First-principles data

1. olivine-type CaYGaO4, holes: HSE06 + SOC maximum S²σ/τ at 300 K 18 ×10¹⁰ W/(m K² s), maximum S²σ/τ at 600 K 24 ×10¹⁰ W/(m K² s), maximum S²σ/τ at 900 K 25 ×10¹⁰ W/(m K² s)
2. orthorhombic CsTbCdSe3 (Cmcm), temp. 300 K: r2SCAN+rVV10 median v_g of heat-carrying phonons along the direction of lowest κ 0.79 km s⁻¹, median lifetime of the phonons responsible for heat conduction along the hardest heat-flow direction 13 ps